DFT results

MgMnS₂ in Imm2 was studied in r²SCAN+rVV10, where its largest site-resolved magnetic moment equals 4.29 Bohr magnetons, its saturation magnetisation μ_0M_s equals 0.00 T and its min(E_non-FM) − E_FM equals -120 meV per magnetic atom.

Within r²SCAN, NpPd2Si2 in I4/mmm is found to have a largest site-resolved magnetic moment of 3.72 Bohr magnetons, a saturation magnetisation μ_0M_s of 0.00 T, an absolute spin polarisation at the Fermi level of 0.0 % and a min(E_non-FM) − E_FM of -28 meV per magnetic atom.

Within r²SCAN, NpCm2Si2 in P4/mbm is found to have a largest site-resolved magnetic moment of 7.07 Bohr magnetons, a saturation magnetisation μ_0M_s of 1.92 T, an absolute spin polarisation at the Fermi level of 65 % and a min(E_non-FM) − E_FM of 10 meV per magnetic atom.

Within r²SCAN, Ni₃CoO₄ in Pm3̄m is found to have a largest site-resolved magnetic moment of 2.54 Bohr magnetons and a saturation magnetisation μ_0M_s of 0.00 T.